First-principles data

crystal & space group & case & method & remark & work function Φ [eV] & measured \\
\hline
Zr$_6$IrCu$_5$ & Cmmm & (010) slab, d$_{slab}$ = 13.6 Å & DFT-PBEsol & - & 3.7 & - \\
HfZr$_2$Cu & P4/mmm & (110) slab, d$_{slab}$ = 6.7 Å & DFT-HSE06 & - & 3.8 & - \\
ZrNbTe$_4$ & C2/m & two-dimensional structure, 2-layer & DFT-r2SCAN & - & 4.8 & - \\
CoPdAs6 & C2/m & (110) surface, 8.9 Å film & DFT-HSE06 & - & 4.9 & - \\
LaCuIn$_2$ & - & slab model of the (001) surface, film thickness ~11 Å, plane indexed on the ordered lattice, Ga replacing the outermost In atoms & DFT-r2SCAN & - & 4.0 & - \\
hcp calcium & P6$_3$/mmc & (0001) slab, d$_{slab}$ = 16.0 Å & r2SCAN+D4 & - & 3.1 & Ca (Fm-3m): work function = 2.8 eV (average of many determinations) \\
Sr$_3$Mg$_2$Zn$_7$ & C2/m & (100) slab, d$_{slab}$ = 9.3 Å & DFT-PBEsol & - & 3.1 & - \\
Ti$_2$Ru$_3$Ni$_2$Al$_3$ & C2/m & (100) slab, d$_{slab}$ = 11.9 Å & r2SCAN+rVV10 & - & 3.8 & - \\
ordered Mg$_{0.2}$Zn$_{0.8}$Zr & P4/mmm & (101) slab, d$_{slab}$ = 13.0 Å & DFT (LDA) & - & 4.1 & - \\
TaCu & P4/nmm & (110) slab, d$_{slab}$ = 7.9 Å & AM05 & - & 4.0 & - \\
ZrAuGa & P-6m2 & (11-20) slab, d$_{slab}$ = 8.7 Å & DFT-r2SCAN & - & 4.4 & - \\
Au$_2$GeSb & R-3m & (11-20) slab, d$_{slab}$ = 7.9 Å & DFT-r2SCAN & - & 4.7 & - \\
Au2Bi3 & P63/mmc & (0001) surface, 13.3 Å film & DFT-HSE06 & - & 4.2 & - \\
Sc$_6$IrSb$_2$ & P-62m & (10-10) slab, d$_{slab}$ = 19.8 Å & DFT-PBEsol & - & 3.3 & - \\
BaCaNi & P2$_1$/m & (010) slab, d$_{slab}$ = 10.4 Å & DFT-PBEsol & - & 2.6 & - \\
Ru$_4$Rh & P-3m1 & (0001) slab, d$_{slab}$ = 21.3 Å & DFT-r2SCAN & - & 5.1 & - \\
Nb2O3 & C2/c & (100) surface, 8.2 Å film & DFT-r2SCAN & - & 4.2 & - \\
Ti$_5$CN$_4$ & I4/mmm & (001) slab, d$_{slab}$ = 10.6 Å & DFT-PBEsol & - & 2.9 & - \\
AuBi & Fddd & (001) surface, 11.6 Å film & HISS & - & 4.7 & - \\
Mo2CoB2 & Immm & (100) surface, 11.0 Å film & DFT-PBEsol & - & 4.5 & - \\
Nb$_2$Fe & I4/mcm & (100) slab, d$_{slab}$ = 6.0 Å & DFT-r2SCAN & - & 4.1 & - \\
Pt$_3$AuZn$_4$ & P4/mmm & (110) slab, d$_{slab}$ = 8.1 Å & WC & - & 4.5 & - \\
Sc2Ni2Si & Immm & (100) surface, 3.9 Å film & DFT-PBEsol & - & 3.9 & - \\
La$_2$SbO$_2$ & I4/mmm & (101) slab, d$_{slab}$ = 11.5 Å & vdW-DF-cx & doubtful: the cells may differ in a second way, such as a distortion that only some of them made, so their differences needn't come from the stated change & 1.7 & - \\